We ran DFT (LDA) on Zr$_{2}$CO in R-3m, No. 166 and found that its ΔH$_{f}$ is -2.06 eV atom⁻¹.
We ran DFT (LDA) on TaNi$_{3}$Al$_{2}$ in P4/mmm, No. 123 and found that its ΔH$_{f}$ is -0.55 eV atom⁻¹.
When SrPbSe2 in P4/mmm is calculated with DFT (PBEsol), the ΔH$_{f}$ is -1.32 eV atom⁻¹.
When TiTaAl in P6$_{3}$/mmc, No. 194 is calculated with DFT (LDA), the ΔH$_{f}$ is -0.32 eV atom⁻¹.
We ran MACE-MPA-0 (machine-learned potential) on SrTa$_{2}$S$_{4}$O$_{2}$ in C2, No. 5 and found that its ΔH$_{f}$ is -1.83 eV atom⁻¹.
We ran hybrid DFT (HSE06) on SnSe$_{2}$ in Fd-3m, No. 227 and found that its ΔH$_{f}$ is -0.38 eV atom⁻¹. Experiment gives SnSe2 (P-3m1) a formation enthalpy of -124.7 kJ/mol (298 K).
We ran DFT (r2SCAN) on K$_{3}$Al$_{2}$GaSb$_{3}$H$_{3}$ in Cm, No. 8 and found that its ΔH$_{f}$ is -0.44 eV atom⁻¹.
We ran hybrid DFT (HSE06) on Zr$_{2}$Al in I4/mcm, No. 140 and found that its ΔH$_{f}$ is -0.37 eV atom⁻¹.
We ran LAK on Sn$_{2}$Nb$_{2}$O$_{7}$ in C2/m, No. 12 (remark: doubtful: it includes the strain energy of another functional's geometry) and found that its ΔH$_{f}$ is -2.42 eV atom⁻¹.
We ran DFT (PBEsol) on Al$_{2}$B$_{2}$P$_{3}$Sb in R3m, No. 160 and found that its ΔH$_{f}$ is -0.14 eV atom⁻¹.
When ordered GaAs$_{0.5}$Sb$_{0.5}$ in I-42d, No. 122 is calculated with PET-OMat-S (machine-learned potential), the ΔH$_{f}$ is -0.22 eV atom⁻¹.
When Ba$_{2}$Zn$_{2}$SiPb in P-6m2, No. 187 is calculated with DFT (LDA), the ΔH$_{f}$ is -0.38 eV atom⁻¹.